Calculated properties

Calculations on magnesium and germanium co-doped zinc blende GaN, 16.7 at.% Mg and 16.7 at.% Ge on the cation sublattice (stress-free, one quasi-random Ga32Mg8Ge8N48 cell) with r²SCAN+rVV10 yield a CN_eff(Ga) of 3.9, a mean bond length at Ga sites of 1.944 Å, a CN_eff(Ge) of 4.0, a mean bond length at Ge sites of 1.878 Å, a CN_eff(Mg) of 4.0 and a mean bond length at Mg sites of 2.035 Å. Calculations on wurtzite GaN with Mg on 12.5% of the cation sites and Sn on 12.5% of the cation sites (stress-free, one quasi-random Ga36Mg6Sn6N48 cell) with r²SCAN+rVV10 yield a CN_eff(Ga) of 3.9, a mean bond length at Ga sites of 1.951 Å, a CN_eff(Sn) of 4.0, a mean bond length at Sn sites of 2.052 Å, a CN_eff(Mg) of 4.0 and a mean bond length at Mg sites of 2.051 Å.